Simulation summary

Compound, System, Theory, Remark, "Adsorption energy of the intact molecule, negative when bound [eV]"
"amorphous WO3 with 4.1 OH per nm² (a model of tungsten's native oxide), carrying the product of O-H* + RuCpEt(CO)2 → O-Ru(C5H5)(CO)2* + C2H6", "H2 adsorbed, 1.46 nm² of surface per supercell", HSE06-D3(BJ)//r2SCAN+rVV10, not checked against measurements; one patch of a glass that a learned potential made; the precursor's own reaction is doubtful, -0.12
a-SiO2 with a surface OH coverage of 4.1 per nm², "MoCl5 adsorbed on a full inhibitor layer of (dimethylamino)dimethyl(octyl)silane (bound by SiMe2(nOct)(NMe2) + H* → SiC10H23* + C2H7N; 2.8 per nm²), less one molecule per cell,, 1.45 nm² of surface per supercell", r2SCAN+rVV10, not checked against measurements; a better pose may have been missed; one patch of a glass that a learned potential made; the reference layer relaxed to a lower form; the slab has a lower form, -0.67
clean (100) facet of Cu, "MoCl5 adsorbed on a full inhibitor layer of (dimethylamino)trimethylsilane (bound by SiMe3(NMe2) → SiC5H14N* + ½ H2; 2.0 per nm²), 1.01 nm² of surface per supercell", rev-vdW-DF2//r2SCAN+rVV10, "not checked against measurements; the adsorbed precursor is ionized, so this holds only at about one per cell", -1.45
clean (110) facet of W, "HfCl4 adsorbed on a full inhibitor layer of phenylphosphonic acid (bound by PhPO3H2 → PC6H6O3* + ½ H2; 2.0 per nm²), less one molecule per cell,, 1.48 nm² of surface per supercell", optB88-vdW//r2SCAN+rVV10, not checked against measurements, -2.76
"TiN(111), with a full layer of O in the places of the next N, and H on one O in three", "H2O adsorbed on a full inhibitor layer of trimethoxy(propyl)silane (bound by Si(nPr)(OMe)3 + H* → SiC5H13O2* + CH4O; 1.8 per nm²), 1.62 nm² cell", rev-vdW-DF2//r2SCAN+rVV10, r2SCAN+rVV10 missed its lab check on layers' densities and losses, -0.65
"Si(100)-(2×1), with one H on each dimer atom, carrying the product of Si-H* + Mo(NMe2)4 → Si-Mo(NMe2)3* + HNMe2", "H2 adsorbed, 1.18 nm² of surface per supercell", r2SCAN+rVV10, not checked against measurements; the precursor's own reaction is doubtful, -0.30
"NH2/NH-terminated amorphous Si3N4 (4.3 NH2/nm², 4.3 NH/nm²)", "bis(ethylcyclopentadienyl)ruthenium adsorbed on a full inhibitor layer of phenol (bound by phenol → C6H5O* + H*; 1.7 per nm²), 1.16 nm² of surface per supercell", rev-vdW-DF2//r2SCAN+rVV10, not checked against measurements; one patch of a glass that a learned potential made; the slab has a lower form, -0.95
bare Ru(0001), "bis(ethylcyclopentadienyl)ruthenium adsorbed on a full inhibitor layer of octylphosphonic acid (bound by OctPO3H2 → PC8H18O3* + ½ H2; 5.7 per nm²), 1.57 nm² cell", r2SCAN+rVV10, not checked against measurements; includes a rearrangement of the surface, -0.46
amorphous HfO2 with 6.7 OH per nm², "trimethylgallium adsorbed on a full inhibitor layer of butanethiol (bound by BuSH + OH* → C4H9S* + H2O; 3.3 per nm²), 1.19 nm² cell", optB88-vdW//r2SCAN+rVV10, not checked against measurements; one patch of a glass that a learned potential made, -1.03
a-MoO3 surface (4.1 OH nm⁻²) representing the native oxide of molybdenum, "MoO2Cl2 adsorbed on a full inhibitor layer of ethanol (bound by EtOH + OH* → C2H5O* + H2O; 3.4 per nm²), less one molecule per cell,, 1.46 nm² of surface per supercell", r2SCAN+rVV10, not checked against measurements; one patch of a glass that a learned potential made, -0.87
native-oxide model for ruthenium consisting of a disordered RuO2 layer on Ru(0001) with 3.8 OH per square nanometre, "bis(ethylcyclopentadienyl)ruthenium adsorbed on a full inhibitor layer of aniline (bound by aniline + OH* → C6H6N* + H2O; 3.8 per nm²), less one molecule per cell,, 1.57 nm² of surface per supercell", rev-vdW-DF2//r2SCAN+rVV10, not checked against measurements; its electronic state is in doubt; one patch of a glass that a learned potential made, -1.12
clean (110) facet of Mo, "Mo(CO)6 adsorbed on a full inhibitor layer of iodoethane (bound by EtI → C2H5* + I*; 2.6 per nm²), less one molecule per cell,, 1.54 nm² of surface per supercell", optB88-vdW//r2SCAN+rVV10, not checked against measurements; it binds more strongly between the inhibitors, -0.72
clean (111) facet of Rh, "MoF6 adsorbed, 0.99 nm² of surface per supercell", rev-vdW-DF2//r2SCAN+rVV10, this method missed its lab check on desorption; its electronic state is in doubt; r2SCAN+rVV10's magnetism here may be an artefact, -0.88
hydroxylated w-ZnO(0001) with 5.6 bridging OH nm⁻², "MoO2Cl2 adsorbed on a full inhibitor layer of aniline (bound by aniline + OH* → C6H6N* + H2O; 4.9 per nm²), 1.44 nm² of surface per supercell", rev-vdW-DF2//r2SCAN+rVV10, not checked against measurements; the polar slab has an unscreened field, -0.30
Co(0001) slab carrying a complete H adlayer in the fcc hollows, "tricarbonyl(trimethylenemethane)ruthenium adsorbed, 0.84 nm² of surface per supercell", optB88-vdW//r2SCAN+rVV10, not checked against measurements, -0.58
"Si0.5Ge0.5(100), with OH on each dimer's Si and H on its Ge, on alternate sides of the row", "tetrakis(dimethylamido)hafnium adsorbed on a full inhibitor layer of (dimethylamino)trimethylsilane (bound by SiMe3(NMe2) + H* → SiC3H9* + C2H7N; 3.3 per nm²), less one molecule per cell,, 1.22 nm² cell", r2SCAN+rVV10, not checked against measurements; one random arrangement of the alloy, -0.79
"O-MoOCl3*-bearing amorphous TiO2 surface with 4.1 OH per nm², made by O-H* + MoOCl4 → O-MoOCl3* + HCl", "H2 adsorbed, 1.46 nm² of surface per supercell", optB88-vdW//r2SCAN+rVV10, not checked against measurements; one patch of a glass that a learned potential made, -0.08
"wz-CoO(0001) with 5.7 bridging OH nm⁻², as a model of the native oxide on cobalt", "bis(ethylcyclopentadienyl)ruthenium adsorbed on a full inhibitor layer of (dimethylamino)trimethylsilane (bound by SiMe3(NMe2) + H* → SiC3H9* + C2H7N; 2.8 per nm²), 1.40 nm² of surface per supercell", r2SCAN+rVV10, not checked against measurements, -0.59
bare c-TaN(100) (distorted), "HfCl4 adsorbed on a full inhibitor layer of 3-hexyne (bound by hexyne → C6H9* + ½ H2; 3.2 per nm²), 1.54 nm² of surface per supercell", rev-vdW-DF2//r2SCAN+rVV10, not checked against measurements; its electronic state is in doubt; the ideal slab's distortion is peculiar to this cell, -0.42